Simulation summary

LuH2Br (R-3m, #166)
functional: HSE06+D3(BJ)
me*: 0.56 mₑ

CuNiCo (P3m1, #156)
functional: PBEsol
magnetic moment per atom: 0.71 μB per atom

BeO (P42/mnm), -1% uniaxial strain along [110]
functional: Tersoff (force field)
lowest q = 0 optical phonon frequency ν_opt (minus sign if imaginary): 201.9 cm^-1

Ti8Fe2ZnCd (I4/mmm), +1.5% uniaxial strain along [001], other dimensions held
functional: HISS
density of states within about 0.4 eV of the Fermi energy: 0.474 states/eV per atom
E_strain: 1.598 meV per atom
uniaxial tensile stress (negative in compression): 2.234 GPa

wurtzite CdSe (P63mc)
functional: PBEsol
calculated bandgap: 0.53 eV
measured: band gap = 1.7 eV (bulk)

WZrO4 (Cmmm, #65)
functional: HSE06
density of states within about 0.2 eV of the Fermi energy: 0.369 states/eV per atom

CuNiBa2 (Amm2, #38)
functional: PBEsol
enthalpy of formation: 0.05 eV atom⁻¹

Ru3Ti3BP2 (P-62m, #189), keeping the Sc3Ru3BP2 lattice
functional: r2SCAN
mean nearest-neighbour (NN) spacing: 2.463 Å
mean Ti-site bond distance (CN = 11): 2.759 Å